fluorinated α-Al2O3(0001), with 15.3 F per nm², reaction Al* + 3 F* + 2 Al(CH3)3(g) → Al vacancy + 3 AlF(CH3)2(g) at a top Al atom (originally bonded to 3 O and 3 F), 1.37 nm² cell
functional: HSE06-D3(BJ)//r²SCAN+rVV10
remark: r2SCAN+rVV10 missed its lab check on which materials etch
energy change of the overall reaction per etched atom: 4.06 eV

the aqueous conversion of C4H5O5⁻ (singlet, closed by a hydrogen bond from an acidic OH to another of its oxygens, protonated at alcohol O and carboxyl O) to C4H5O5⁻ (singlet, protonated at alcohol O and carboxyl O), ligand, in any protonation state: L-malate
functional: ωB97M-V/SMD//B3LYP-D4 with 12 explicit outer waters and a learned potential's vibrations
remark: not checked against measurements; unsure by about 10 kJ/mol
ΔG° at 25 °C: 2.0 kJ mol⁻¹

gas-phase ion-pair formation e⁻ + NbMe → Nb⁺ + CH3⁻ + e⁻
functional: PBE0-D3(BJ)//ωB97X-D3(BJ)
remark: not checked against measurements; an atom's spin-orbit lowering may be too small
thermochemical reaction threshold ΔE(0 K): 9.42 eV

bare tungsten(110), reaction SiH(NMe2)3 → Si(NMe2)3* + H* (SiH(NMe2)3 = tris(dimethylamino)silane) at a full inhibitor layer of (dimethylamino)trimethylsilane (bound by SiMe3(NMe2) → SiC5H14N* + ½ H2; 2.0 per nm²), in-plane cell area 1.48 nm², pressure of the gas 10 Pa
functional: transition-state theory on r²SCAN+rVV10
remark: not checked against measurements; from a constrained structure, not a true saddle; with estimated vibrations
Ea(from adsorbed state, 250 °C) in the Arrhenius rate law: 1.55 eV
log₁₀ of the Arrhenius prefactor for the surface reaction starting from the adsorbed state, in s⁻¹, at 250 °C: 10.3
log10(k/s⁻¹) from the adsorbed state at 250 °C: -4.6
log10 of the reaction probability at 250 °C: -18.1

amorphous SiO2 between Ru(0001) electrodes with 1.1 more O per nm², Si atom (bonded to 3 O at 1.62 to 1.67 Å and 1 Si at 2.49 Å; 1.3 Å from the defect's centre; 2.9 Å into the amorphous SiO2 from the electrode's outer plane) at an O vacancy (3.8 Å into the amorphous SiO2 from the electrode's outer plane) in a stack
functional: r²SCAN
remark: one small model of the interface
ground-state Bader charge of Si: 2.60 e
core-hole-induced increase in on-site electron occupation for bands within about 1 eV of EF: 0.01

gas-phase dissociative ionization e⁻ + ZrCpH → ZrH⁺ + Cp + 2 e⁻
functional: CCSD(T)//ωB97X-D3(BJ)
remark: not checked against measurements
thermochemical reaction threshold ΔE(0 K): 11.51 eV

freestanding HfO2 membrane with (100) faces and 4 cation layers, derived from the polar oIII polymorph (Pca2_1), polar axis: c, in-plane lattice: relaxed, reference area: as cut, adsorbates: none
functional: r²SCAN+rVV10
remark: not checked against measurements; the film left that phase as it relaxed, and what it became depends on the search
lower principal in-plane strain from the bulk's lattice (positive if tensile): -6.87 %
higher principal in-plane strain from the bulk's lattice (positive if tensile): 8.14 %
energy gained by relaxing the in-plane lattice: 204.4 meV per cation

V_O with 2 added F near the a-Al2O3/a-InGaZnO4 interface, d_int = 1.5 Å (in a-InGaZnO4, from interface #1)
functional: HSE
remark: one site in one model; a nearby site is lower; a lower state of another sort isn't counted; a lower structure may be missing; includes a wider rearrangement of the stack; not checked against measurements
interstitial-F binding energy (positive if bound) relative to 2 separate F_i 6.3 Å into amorphous InGaZnO4, Fermi energy at the a-InGaZnO4 CBM: 2.40 eV

reactant complex of the gas-phase ligand exchange Ni(CH2CHCH2)Cp + AlCl3 → NiCpCl + Al(CH2CHCH2)Cl2, in the singlet electronic state
functional: PW6B95-D3(BJ)//ωB97X-D3(BJ)
remark: not checked against measurements; spin-contaminated
enthalpy change from the free reactants at 298 K: -72.5 kJ mol⁻¹

the reaction MoOBr4* → MoOBr3* + Br* on Si-terminated tetragonal MoSi2(112)
functional: harmonic transition-state theory on r²SCAN+rVV10//rev-vdW-DF2
remark: the same calculation in rev-vdW-DF2 missed its lab check on barriers; the surface itself rearranges; further bonds break past the saddle
log10 of the forward rate constant in s⁻¹ at 200 °C: 11.1
log10 of the forward rate constant in s⁻¹ at 300 °C: 11.4
log10 of the forward rate constant in s⁻¹ at 400 °C: 11.6

CH2C(O)CHC(CH)O(ads) on Ru(0001)
functional: optB88-vdW//rev-vdW-DF2
remark: the same calculation in rev-vdW-DF2 missed its lab check
formation energy E_f with respect to gaseous CH4, H2O and H2: 4.74 eV

bixbyite In2O3 (Ia-3), N on O's site, charge -1, atom: O with 4 In at 2.14 to 2.30 Å, 2.9 Å from the defect
functional: PBEsol ΔSCF on r²SCAN geometries
remark: such values missed their lab check
O 1s core-level shift (CLS) referenced to the ideal bulk crystal: -0.61 eV

HfSi (Pnma, orthorhombic), hafnium self-interstitial (Hf_{i}), Hf–Hf dumbbell centered on the Hf lattice site, lowest-energy dumbbell identified
functional: r²SCAN + dilute-defect thermodynamics with r²SCAN vibrations
remark: not checked against measurements
log10 of the equilibrium defect site fraction (per lattice site) at 400 °C, on-stoichiometry: -66.3
lg cd at thermal equilibrium, 400 °C, +0.2 at.% Hf off stoichiometry, cd per lattice site: -52.3
lg cd at thermal equilibrium, 400 °C, +0.2 at.% Si off stoichiometry, cd per lattice site: -76.8

a-InGaZnO (In:Ga:Zn = 1:1:2), O atom (bonded to 1 In and 2 Zn; 3.94 Å from the defect) at interstitial H (charge +1; as a hydroxyl; nearest metals Ga at 2.4 Å, Ga at 2.6 Å, In at 2.8 Å, Zn at 3.1 Å and In at 3.3 Å)
functional: r²SCAN
remark: such values missed their lab check; a learned potential made the glass
oxygen-17 quadrupolar coupling C_Q: 3.85 MHz
asymmetry parameter η of the electric field gradient tensor: 0.46

(111)-oriented SrTiO3/LaAlO3 perovskite superlattice, 2 and 2 cation planes in turn, stress-free, space group R3
functional: r²SCAN+rVV10
remark: not checked against measurements; functionals give different space groups
average bond length dav of Sr: 2.716 Å
minimum bond length around Sr: 2.583 Å
ECN of Sr: 11.5
largest deviation of Sr from its ideal lattice site: 0.07 Å
average bond length dav of La: 2.660 Å
minimum bond length around La: 2.536 Å

V_O–S complex near the a-HfO2/a-InGa3Zn2O8 interface, d_int = 0.7 Å (in a-InGa3Zn2O8, from interface #1)
functional: TASK
remark: one site in one model; includes a wider rearrangement of the stack; the same calculation in HSE06 missed its lab check
trap energy ET − EV for the +4/0 transition, with respect to the a-InGa3Zn2O8 valence band: 1.48 eV

TiAl (P4/mmm, tetragonal), interstitial boron (B_{i}), energetically preferred site, B with 2 Al and 4 Ti neighbors
functional: r²SCAN
remark: run without spin, though r2SCAN would give the crystal moments
d_min(B-Al): 2.08 Å
d_min(B-Ti): 2.11 Å
distance from B to the nearest ideal Ti lattice site: 1.99 Å

zinc-blende GaAs (F-43m), vacancy of As next to a vacancy of Ga, charge 0, atom: As with 4 Ga at 2.40 to 2.50 Å, 4.0 Å from the defect
functional: r²SCAN
ground-state Bader charge of As: -0.67 e
Δq_Bader(As) relative to the pristine bulk: 0.00 e

an isolated pair of neutral V and Kr atoms, lowest electronic state found, relative to the separate atoms
functional: scalar-relativistic MP2
remark: not checked against measurements
V(r = 0.9 Å): 194.2 eV
V(r = 1 Å): 125.3 eV
V(r = 1.1 Å): 82.89 eV
V(r = 1.2 Å): 55.39 eV
V(r = 1.3 Å): 37.22 eV
V(r = 1.4 Å): 25.20 eV

near-interfacial V_O in an amorphous HfO2/In3GaZn2O8 bilayer, both layers amorphous, 2.8 Å into the amorphous In3GaZn2O8 from interface 2, total charge +1, reaction: H in the O vacancy → the vacancy + H on a nearby anion
functional: HISS
remark: one path at one site in one model; the reactants have a lower arrangement; the products have a lower arrangement; not checked against measurements
energy of reaction (final minus initial state): 0.39 eV

a-In-Ga-Zn-O (In:Ga:Zn = 4:1:1) containing an O_i defect, at a site where it rests at charge 0 as a peroxide ion, with O bonded to In at 2.12 Å, In at 2.29 Å, and O bonded to Ga at 2.07 Å, In at 2.17 Å, In at 2.49 Å, Fermi level at the conduction band minimum, against ½O2
functional: r²SCAN
remark: a learned potential made the glass; not checked against measurements, and a related check on crystals missed; one site in one model; includes a lasting rearrangement of the glass
formation energy in charge state -2: -0.66 eV

neutral F atom interacting with a neutral S atom in vacuum, lowest state found, E_int/Vnn, with Vnn the nuclear repulsion energy
functional: scalar-relativistic r²SCAN
remark: not checked against measurements
screening function χ at an internuclear separation of 0.35 Å: 0.161
screening function χ at an internuclear separation of 0.4 Å: 0.132
screening function χ at an internuclear separation of 0.45 Å: 0.111
screening function χ at an internuclear separation of 0.5 Å: 0.0946
screening function χ at an internuclear separation of 0.6 Å: 0.0688
screening function χ at an internuclear separation of 0.7 Å: 0.0447

gaseous Nb(NtBu)F, name: (tert-butylimido)fluoroniobium
functional: ωB97X-D3(BJ)
zero-point energy correction: 3.503 eV

gas-phase DEA reaction FeBr(CO) + e⁻ → Fe(CO) + Br⁻
functional: r²SCAN-D4//ωB97X-D3(BJ)
remark: not checked against measurements; a ground state's spin is unsure
thermochemical reaction threshold ΔE(0 K): 0.98 eV